Computed values

cryolite-type sodium hexafluorogallate | PET-MAD corrected by r2SCAN, by classical dynamics (remark: an upper limit) | log₁₀ Dtr of Na (or upper bound) at 600 K for a vacancy fraction of 2% on its sublattice (classical MD, DFT-corrected potential): -7.16 cm²/s | log Na-ion conductivity (or upper bound) at 600 K with 2% Na vacancies: -2.16 log₁₀ of S/cm
orthorhombic ZnNa₂O₂ (Pbcn), element: Na, temperature: 600, vacancies: 2 | PET-MAD corrected by r2SCAN, by classical dynamics (remark: perhaps an upper limit) | log₁₀ Dtr of Na (or upper bound) at 600 K for a vacancy fraction of 2% on its sublattice (classical MD, DFT-corrected potential): -6.01 cm²/s
perovskite sodium metaantimonate | PET-MAD corrected by r2SCAN, by classical dynamics (remark: an upper limit) | log₁₀ Dtr of Na (or upper bound) at 600 K for a vacancy fraction of 2% on its sublattice (classical MD, DFT-corrected potential): -8.02 cm²/s | log Na-ion conductivity (or upper bound) at 600 K with 2% Na vacancies: -3.30 log₁₀ of S/cm
NaOH (Pbcm) | PET-MAD corrected by r2SCAN, by classical dynamics (remark: an upper limit) | log₁₀ Dtr of Na (or upper bound) at 600 K for a vacancy fraction of 2% on its sublattice (classical MD, DFT-corrected potential): -6.79 cm²/s | log Na-ion conductivity (or upper bound) at 600 K with 2% Na vacancies: -1.81 log₁₀ of S/cm
tetragonal MoNa₃O₄Br (P4/nmm), element: Na, temperature: 600, vacancies: 2 | PET-MAD corrected by r2SCAN+U, by classical dynamics | log₁₀ Dtr of Na (or upper bound) at 600 K for a vacancy fraction of 2% on its sublattice (classical MD, DFT-corrected potential): -6.34 cm²/s | log Na-ion conductivity (or upper bound) at 600 K with 2% Na vacancies: -1.34 log₁₀ of S/cm
monoclinic NaErPO₄F (C2/m) | PET-OMat corrected by r2SCAN, by classical dynamics (remark: an upper limit) | log₁₀ Dtr of Na (or upper bound) at 600 K for a vacancy fraction of 2% on its sublattice (classical MD, DFT-corrected potential): -7.53 cm²/s | log Na-ion conductivity (or upper bound) at 600 K with 2% Na vacancies: -3.03 log₁₀ of S/cm
monoclinic NaBH₃ (C2/m), element: Na, temperature: 600, vacancies: 2 | PET-MAD corrected by r2SCAN, by classical dynamics | log₁₀ Dtr of Na (or upper bound) at 600 K for a vacancy fraction of 2% on its sublattice (classical MD, DFT-corrected potential): -6.34 cm²/s | log Na-ion conductivity (or upper bound) at 600 K with 2% Na vacancies: -1.36 log₁₀ of S/cm | Ea for Na diffusion (2% Na-site vacancies, DFT-corrected MLIP-MD): 0.62 eV
Na3Sm2Er3Cl18 (Pm), element: Na, temperature: 600, vacancies: 2 | PET-OMat corrected by r2SCAN+rVV10, by classical dynamics (remark: an upper limit) | log₁₀ Dtr of Na (or upper bound) at 600 K for a vacancy fraction of 2% on its sublattice (classical MD, DFT-corrected potential): -5.10 cm²/s | log Na-ion conductivity (or upper bound) at 600 K with 2% Na vacancies: -0.93 log₁₀ of S/cm